## zinc-blende GaAs, vanadium-for-Ga substitution, charge 0, spin 1, about Td symmetry, nucleus: As with 3 Ga at 2.45 to 2.46 Å and 1 V at 2.47 Å, 2.47 Å from the atom with the most spin, mean of 4 alike
DD-PBE0 on HSE06 geometries results
remark: the isotropic part lacks core polarization
⁷⁵As isotropic hfcc: -43.9 MHz
⁷⁵As dipolar hyperfine coupling A_dip (A∥ = A_iso + 2A_dip): -7.48 MHz